HSE06 hybrid DFT run on hexagonal Sr2Zn2GeSn (P-6m2) finished: density of states within about 0.2 eV of the Fermi level = 0.204 states/eV per atom
DFT-LDA run on KNaYScTe4 (P2/m) (remark: doubtful) finished: mean electron effective mass = 0.50 electron masses